Calculations on MoPoO4(SeO3) (P3m1) with hybrid DFT (HSE06) yield a computed min. direct gap of 4.04 eV. With GW (G0W0@r2SCAN), we obtain for orthorhombic K2NiS2 (Immm, No. 71) (start: r²SCAN) a computed band gap of 1.95 eV.